Computed values

LaAuGa₂Al₄ in P4/mmm, cadmium replacing gallium, sublattice concentration 1/8; MS0 (remark: doubtful: it includes the strain energy of another functional's geometry); substitution energy 0.46 eV
NbMo₃S₄Se₄ in Pmm2, chlorine replacing sulfur (next to 3 Mo), sublattice concentration 1/16; r²SCAN+D3(BJ); substitution energy 0.23 eV
wurtzite CdSe in P63mc, Hg substituting for Cd, 1 in 18; HSE; substitution energy 0.93 eV
AgP₂BiS₆ in P1̄, chlorine replacing sulfur (site 2 of 6), sublattice concentration 1/24; HSE (remark: doubtful: it includes the strain energy of another functional's geometry); substitution energy 0.88 eV
MgW₄Ir₅ in P4/mmm, tantalum replacing tungsten (site 1 of 2), sublattice concentration 1/16; GGA-PBEsol; substitution energy -0.53 eV
Bi₅SbS₃Te₆, arsenic replacing tellurium (site 2 of 6) in a sheet, sublattice concentration 1/12; MACE-MPA-0 (machine-learned potential); substitution energy 0.84 eV
In4Ga4PSb7 in Pm, Pb substituting for Ga (site 1 of 4), 1 in 8; r²SCAN (remark: doubtful); substitution energy 1.02 eV
La₂ScPd₄Sb₃ in C222, strontium replacing lanthanum, sublattice concentration 1/6; r²SCAN; substitution energy 0.56 eV
wolframite-type ScNbO₄, gold replacing scandium, sublattice concentration 1/4; HSE; substitution energy 11.65 eV
PdAl5 in I4/mcm, Zn substituting for Pd, 1 in 8; HSE (remark: doubtful); substitution energy 3.02 eV
Al₄NPAs₂ in Pmm2, sulfur replacing nitrogen, sublattice concentration 1/4; HSE (remark: doubtful: it includes the strain energy of another functional's geometry); substitution energy -0.61 eV
PbO₂ in Pnma, tantalum replacing lead, sublattice concentration 1/8; TM (remark: doubtful: it includes the strain energy of another functional's geometry); substitution energy -6.83 eV
Y2Ni4ZnAs3 in C222, Au substituting for Ni (site 2 of 3), 1 in 12; r²SCAN+rVV10 (remark: doubtful: it includes the strain energy of another functional's geometry); substitution energy 1.01 eV
Mg2PtPd in Cmmm, Au substituting for Pt, 1 in 8; GGA-PBEsol; substitution energy 0.60 eV
TaPtZn₂ in P4mm, tungsten replacing tantalum, sublattice concentration 1/8; r²SCAN+rVV10; substitution energy 0.73 eV
Ag₃Ga₂AlSe₆ in I4̄, tin replacing gallium (site 2 of 3), sublattice concentration 1/4; r²SCAN+D3(BJ) (remark: doubtful: it includes the strain energy of another functional's geometry); substitution energy 1.54 eV